DFT results

With r²SCAN ΔSCF on r²SCAN+rVV10 geometries, we obtain for a C atom (bonded to H, 2 C and Mg; one of 6 alike) of intact adsorbed MgCp2 on bare TiN(100) (coverage 0.86 per nm²) (remark: not checked against measurements; partly dissociated, with a bond stretched by over 18%) an initial-state part of the C 1s shift (relative to C bonded to H, 2 C and Mg in gaseous MgCp2, after adding the adsorbate-free surface's work function) of 0.07 eV.
Calculations on an O atom (bonded to 2 In and 2 Ga at 1.90 to 2.27 Å) in amorphous InGaO_x (In/Ga = 1/5) (quenched structure 6, no defects) with r²SCAN with semicore states (remark: such values missed their lab check; a learned potential made the glass) yield a ¹⁷O C_Q of -3.77 MHz.
With HSE06 ΔSCF on r²SCAN+rVV10 geometries, we obtain for a Cl atom (bonded to Hf, and to Hf of the surface; one of 2 alike) of intact adsorbed HfCl4 on clean m-HfO2(001) (surface concentration Γ = 0.95 nm⁻²) (remark: its lab check passed, but had no case like this; the surface is metastable, as it has a lower form; partly dissociated, with a bond stretched by over 18%; a bond of the surface opens) a Cl 2p3/2 core ionization energy (relative to the vacuum level of the surface with no adsorbate, calibrated using one experimental peak) of 204.21 eV.
Calculations on the ligand transfer F* + HI → I* + HF, which hands I to a top Li atom (originally bonded to 5 F) on LiF surface with (100) orientation (simulation cell with a 1.18 nm² cross-section parallel to the surface) with rev-vdW-DF2//r²SCAN+rVV10 (remark: r2SCAN+rVV10 missed its lab check on barriers; no saddle was found; the ligand ends on another atom) yield a forward activation barrier starting from the adsorbed reactant of 0.78 eV.
Calculations on an O atom (bonded to 3 Ga; 3.19 Å from the defect) at two interstitial H from a split H2 (charge 0; as one H on metal and a hydroxyl; the metals nearest to either H are Ga at 1.6 Å, Ga at 2.4 Å, Ga at 2.5 Å, Zn at 2.8 Å and Ga at 3.0 Å) in amorphous GaZnO_x (Ga/Zn = 5/1) with r²SCAN (remark: such values missed their lab check; a learned potential made the glass) yield a ¹⁷O C_Q of 5.85 MHz and an asymmetry parameter of the nuclear quadrupole interaction of 0.26.
Calculations on the C_N-Ca_Al complex in wurtzite AlN (charge 0, atom: Al with 3 N at 1.86 to 1.88 Å and 1 C at 1.94 Å, 1.9 Å from the defect) with HSE06 ΔSCF on r²SCAN geometries (remark: such values missed their lab check, which had only other elements) yield an Al 2p core-level shift relative to the perfect crystal of -0.14 eV.
Calculations on an O atom (neighbours Ga at 1.91 Å (which has 4 O), Ga at 1.92 Å (3 O), In at 2.24 Å (6 O); H at 2.28 Å; 1.93 Å from the defect) at an O vacancy with one H 3.7 Å away (charge 0; as H on metal; the missing O was bonded to 3 Ga; the metals nearest to the vacant site are Ga at 1.7 Å, In at 2.2 Å, In at 2.3 Å, In at 3.0 Å and Ga at 3.4 Å) in amorphous In-Ga oxide (In:Ga = 1:2) with HSE06 on r²SCAN geometries (remark: not checked against measurements; a learned potential made the glass; this form is never the stable one in HSE06) yield an A_iso(¹⁷O) of -76.0 MHz, an oxygen-17 principal hyperfine parameter A of smallest magnitude of -64.0 MHz, an intermediate-magnitude principal value of the ¹⁷O hyperfine tensor of -64.0 MHz and a principal ¹⁷O HFCC (largest in magnitude) of -99.0 MHz.
Calculations on HfS2 (P-3m1) with P on 2.08% of the S sites (6.2×10²⁰ cm⁻³) (layered bulk, neutral dopants in a periodic supercell, undoped r2SCAN+rVV10 lattice parameters, without SOC) with TASK on r²SCAN+rVV10 geometries (remark: not checked against measurements) yield a ΔE_CBM (doped minus undoped, host cores aligned) of 0.020 eV, a retained spectral weight at the conduction band minimum (CBM) of 99 %, a P character at the bottom of the conduction band of 0.3 % and a CBM exchange splitting ΔEex (minority − majority) of 0.010 eV.
Calculations on BP (F-43m) with a substitutional beryllium concentration of 1.3×10²¹ cm⁻³ (3.12% of the boron sublattice) (periodic neutral impurities, r2SCAN lattice of the undoped host, spin-orbit coupling neglected) with LAK on r²SCAN geometries (remark: the same calculation in HSE06 missed its lab check) yield a calculated band-gap change ΔEg for jellium hole doping of the pure host to the same carrier concentration of 0.021 eV, an optical mass m_opt with the acceptors replaced by host atoms and jellium at the same hole count of 0.420 m_0 and an unscreened plasma energy of the pristine host with as many holes and a uniform compensating background charge of 2.10 eV.
With RPBE ΔSCF on r²SCAN+rVV10 geometries, we obtain for a C atom (bonded to H, 2 C and Co, and to Ru of the surface; one of 4 alike) of intact adsorbed CoCp2 on bare Ru(0001) slab (surface concentration Γ = 0.99 nm⁻²) (remark: not checked against measurements; may be in another magnetic state) a XPS chemical shift of C 1s vs. C bonded to 4 H in CH4(g) (adsorbate-free surface work function added) of -1.28 eV.
Calculations on an Be atom occupying an Ta site in amorphous Cu50Ta50 (average over sites) with RPBE on r²SCAN geometries (remark: not checked against measurements; a learned potential made the glass; only 2 sites gave a value; sites were chosen for an easy hop of the host's atom) yield a vacancy binding energy, Eb, with a neighbouring Ta vacancy (positive if attractive) of -0.32 eV and a migration energy for exchange with a neighbouring Ta vacancy of 0.32 eV.
Calculations on Ta on V's site in VN [P-6m2] with r²SCAN yield a q_Bader(Ta) of 1.94 e, a Ta magnetic moment of 0 Bohr magnetons, a defect relaxation volume of 5.3 Å³, a nearest Ta–N separation of 2.10 Å and a nearest Ta–V separation of 2.67 Å.
Calculations on the reaction Si-O + HCl → Si-Cl + H-O of one molecule with one Si-O bond in bond-switching model of amorphous SiO2 at normal density (one bond chosen for product stability, 1.63 Å long, coordination 4 O at the attacked Si and 2 Si at the leaving O, angle at that O 130°) with PBE0-D3(BJ) on r²SCAN+rVV10 geometries (remark: the glass is a bond-switching model) yield a calculated HOMO–LUMO gap at Γ of the initial molecule-free cell of 8.31 eV, a calculated Eg (supercell, Γ, pre-reaction complex) of 7.75 eV, a calculated Eg(Γ) at the transition state of 7.03 eV and a calculated zone-center band gap of the reacted supercell of 8.09 eV.
With optB88-vdW on rev-vdW-DF2 geometries, we obtain for an ordered monolayer of the phosphonic acid C4H11O3P (R-PO(OH)2 → RPO3H* + ½ H2, R = butyl) on adsorbate-free Nb(110) surface (remark: not checked against measurements; a small difference, which magnifies errors) a differential reaction energy per molecule from 3.72 to 4.34 molecules/nm² (negative = favorable) of -3.4 eV and a differential reaction energy per molecule from 4.34 to 5.21 molecules/nm² (negative = favorable) of -2.9 eV.
Calculations on ZnO in the flat-layer P6_3/mmc-type hexagonal structure (planarity imposed), 25% of cation sites occupied by Ca (in-plane cell vectors of the wurtzite phase's (0001) plane scaled by +1% biaxial strain, one special quasi-random Zn36Ca12O48 cell) with GGA-PBEsol (remark: not checked against measurements) yield a unit-cell parameter a of 3.399 Å and a c-axis lattice parameter of 4.830 Å.
With PBEsol on HSE06 geometries, we obtain for W on Si's site in zinc-blende SiGe [F-43m] (an ordered alloy, charge 0, spin 1, about Td symmetry, nucleus: Ge with 3 Si at 2.40 Å and 1 W at 2.49 Å, 2.49 Å from the atom with the most spin, mean of 4 alike) (remark: the isotropic part lacks core polarization) a ⁷³Ge Fermi contact hyperfine interaction of 11.5 MHz and a ⁷³Ge axial hyperfine parameter b (defined by A∥ = a + 2b) of 0.47 MHz.